LuC8 [P6/mmm]; MACE-MPA-0 (machine-learned potential); bulk elastic modulus 241 GPa
IrAsTe [P213], same cell size and shape as IrSbTe; M11; theoretical Eg^dir 5.875 eV
ordered CuGa0.5Al0.5Se2 [I-42m]; vdW-DF-cx; mean atomic volume 22.1 Å^3/atom
BaAg2GeSSe3 [P1], uniaxial [100] strain of -2%; PBEsol; elastic strain energy 1.162 meV atom⁻¹; uniaxial stress (tension positive) -0.751 GPa
Mg2Sn3S3Se2 [R-3m], on the lattice of Mg2Pb3S3Se2; HSE06; mean NN distance 2.827 Å; mean distance d_avg of the 6 nearest atoms from the Sn site 2.970 Å
In4Al3N6As [R3m]; HSE06; formation enthalpy -0.32 eV/atom
KLiSnS2 [C2/m]; HSE06; lowest Γ-point phonon frequency excluding acoustic modes (imaginary reported as negative) 35.06 1/cm
IrAg7 [Fm-3m], +3% biaxial strain in the (001) plane, other dimensions held; CHGNet 0.3.0 (machine-learned potential) (remark: without LO-TO splitting); maximum zone-center phonon frequency (no LO-TO splitting) 122 1/cm